Calculated properties

YZr3 in #194, (10-11) surface plane, 7.7 Å film / WC / mean density of states in a window of roughly ±0.2 eV centred on E_F: 1.150 states/eV per atom